When KAtBr2 (space group R-3m) is calculated with r2SCAN shifted to the HSE06 gap+SOC, the refractive index at 589 nm (across c) is 1.62 and the refractive index at 589 nm (along c) is 2.32. We ran r2SCAN+U on Rb3Y3PuO8 (space group R-3m) and found that its volume is 18 Å³/atom. When La2Co2Br (space group P-6m2) is calculated with DFT-r2SCAN, the unscreened plasma energy of free electrons is 1.99 eV, the least unscreened plasma energy over polarisations is 0.95 eV, the lowest plasmon is 10.16 eV, the sunlight absorbed by an opaque piece is 54 %, the daylight through a 10 nm film is 30 % and the width of hyperbolic range is 0.00 eV. When Ba2Pt4In3Sb (space group P-4m2) is calculated with DFT-r2SCAN, the reflectance (450 nm) is 47 %, the reflectance (550 nm) is 61 %, the reflectance (633 nm) is 65 % and the reflectance (650 nm) is 65 %. When CaMg2Ga (space group Cmcm) is calculated with DFT-r2SCAN, the plasma frequency is 4.09 eV, the rms Fermi velocity is 5.71 ×10⁵ m/s, the resistivity times mean free path is 18.0 ×10⁻¹⁶ Ω m², the lowest plasma frequency is 3.91 eV, the highest plasma frequency is 4.22 eV and the resistivity times mean free path along best axis is 17.8 ×10⁻¹⁶ Ω m². We ran DFT-r2SCAN on Rh3AuGe4 (space group Pm) and found that its electrons per atom (filled shells, Ge 4p) is 2.6 and its band centre from the Fermi level (filled shells, Ge 4p) is -4.01 eV. We ran DFT-r2SCAN on V2MoCo (space group P4/mmm) and found that its volume is 13 Å³/atom. We ran DFT-r2SCAN on K2ZnCr4O14·2H2O (space group P-1) and found that its electron density of states mass is 8.4 m_e, its effective density of conduction states at 300 K is 6.1e+20 per cm³, its distance to the next conduction band is 0.01 eV, its hole mass is 16 m_e, its hole density of states mass is 12 m_e and its effective density of valence states at 300 K is 9.9e+20 per cm³. We ran DFT-r2SCAN on Mg3Au12In (space group P4/mmm) and found that its calculated band gap with spin-orbit coupling is 0.00 eV. We ran DFT-r2SCAN on YCrAl11 (space group C2/m) and found that its resistivity times mean free path along worst axis is 34.4 ×10⁻¹⁶ Ω m². When Rb3PbCr2Br9 (space group Cm) is calculated with r2SCAN+U+rVV10, the hole mass (at 20° from [101]) is 0.81 m_e, the hole mass (along [10−1]) is 1.9 m_e and the hole mass (along b) is 1.9 m_e. We ran DFT-r2SCAN on TiNbRhIr (space group I-4m2) and found that its interband ε2 (0.5 eV) is 68, its interband ε2 (0.75 eV) is 34, its interband ε2 (1 eV) is 19, its interband ε2 (1.25 eV) is 19, its interband ε2 (1.5 eV) is 20 and its interband ε2 (2 eV) is 29. We ran r2SCAN+U on Ba3Mo2O8 (space group C2) and found that its mean Bader charge (Ba) is 1.63 e, its mean Bader charge (Mo) is 2.41 e and its mean Bader charge (O) is -1.21 e. We ran r2SCAN+rVV10 on Ca2La3Sb3 (space group P63/mcm) and found that its states at the Fermi level is 0.39 per eV per atom. We ran DFT-r2SCAN on ScZn2Al (space group Ama2) and found that its energy of formation is -0.4 eV/atom. We ran DFT-r2SCAN on Mg2FeRh4Sn (space group P4/mmm) and found that its energy of formation is -0.5 eV/atom. We ran r2SCAN+rVV10 on RbLi2SbI6 (space group R-3) and found that its mean electron mass is 3.60 m_e. When Rb2ZnSiTe4 (space group I-42m) is calculated with r2SCAN+rVV10, the energy above hull is 0.0 meV/atom, the cohesive energy is 3.01 eV/atom, the density is 4.86 g/cm³ and the formation energy with spin-orbit coupling is -0.736 eV/atom. When Pt4B (space group P4/nmm) is calculated with DFT-r2SCAN, the resistivity times mean free path along worst axis is 19.9 ×10⁻¹⁶ Ω m². We ran DFT-r2SCAN on Ca2Au3Ga4 (space group Cmce) and found that its colour CIELAB (L*) is 87, its colour CIELAB (a*) is 0.00, its colour CIELAB (b*) is 4 and its colour CIELAB (C*) is 4. We ran DFT-HSE06 on Cs2PrErSe4 (space group P2/m) (remark: 4f levels left out) and found that its calculated least direct gap is 2.53 eV. When K2Zn3(SeO3)4 (space group C2/c) is calculated with DFT-r2SCAN, the hole mass (at 8° from a) is 4.6 m_e, the hole mass (along b) is 13 m_e and the hole mass (at 8° from the normal to the ab plane) is 16 m_e. When TlAgBaF6 (space group P312) is calculated with DFT-r2SCAN, the mean Bader basin volume (Tl) is 15.0 Å³, the mean Bader basin volume (Ag) is 20.6 Å³, the mean Bader basin volume (Ba) is 27.1 Å³ and the mean Bader basin volume (F) is 17.5 Å³. When SrY(BO3)2 (space group C2/c) is calculated with DFT-r2SCAN, the density is 3.86 g/cm³. We ran r2SCAN+rVV10 on RbInHfCl6 (space group P-31c) and found that its electrons per atom (filled shells, Cl 3p) is 5.5 and its band centre from the valence band top (filled shells, Cl 3p) is -2.56 eV. When ordered Ba0.5Ca0.5AuSn (space group P-3m1) is calculated with DFT-r2SCAN, the electrons per atom (filled shells, Sn 5p) is 3.6 and the band centre from the Fermi level (filled shells, Sn 5p) is -2.29 eV. We ran DFT-r2SCAN on MgIn4Sn4 (space group I4/mmm) and found that its permittivity at 633 nm (ε1) is -39 and its permittivity at 633 nm (ε2) is 24. We ran DFT-r2SCAN on CuAu-I-type MnPd and found that its interband ε2 (3 eV) is 14 and its interband ε2 (5 eV) is 6.0. When Nb2Fe3Ge (space group P63/mmc) is calculated with DFT-r2SCAN, the field gradient Vzz (Nb) is -3.71 ×10²¹ V/m², the field gradient's asymmetry (Nb) is 0.00, the quadrupole coupling size (Nb) is 28.7 MHz, the highest NQR line (Nb) is 4.79 MHz, the field gradient Vzz (Fe) is -3.96 ×10²¹ V/m² and the field gradient's asymmetry (Fe) is 0.73. We ran DFT-r2SCAN on Ti4AsTe5 (space group C2/m) and found that its elastic constant (C44) is 36.8 GPa, its elastic constant (C55) is 31.4 GPa, its elastic constant (C66) is 34.7 GPa, its elastic constant (C15) is 5.5 GPa, its elastic constant (C25) is -6.1 GPa and its elastic constant (C35) is -7.4 GPa. When FrK2PtO2 (space group Pnnm) is calculated with DFT-r2SCAN, the magnetisation is 0.077 T. We ran r2SCAN+rVV10 on NaAg5Cl8 (space group I-4) and found that its resistivity times mean free path along worst axis is 76.1 ×10⁻¹⁶ Ω m².